Computed values

YInSc3AlN6 (space group Cm) was studied in RPBE (remark: doubtful: it includes the strain energy of another functional's geometry), where its energy of mixing from Y2Sc3AlN6 and In2Sc3AlN6 in the Cm structure equals -5.431 meV/atom.